Computed values

low-density non-crystalline InGaZnO4 (mass density 5.53 g/cm³), Zn atom (bonded to 3 O; to 4 O without the defect; 3.77 Å from the defect) at interstitial H (charge -1; as a hydroxyl; nearest metals Ga at 2.4 Å, Ga at 2.5 Å, Zn at 2.5 Å, Zn at 2.7 Å and In at 2.9 Å) / r2SCAN meta-GGA (remark: not checked against measurements; a learned potential made the glass; metals trap two of the electrons, and in HSE06 such forms are almost never as stable as charge +1; includes a lasting rearrangement of the glass; without the cell's charged background, about 0.2 eV higher per unit of positive charge; with the core hole its sign may differ) / Zn 1s BE shift (initial state only) vs. mean Zn BE of the defect-free film 0.94 eV / initial-state Zn 1s core-level shift (CLS) from the same atom's binding energy in the pristine structure 0.43 eV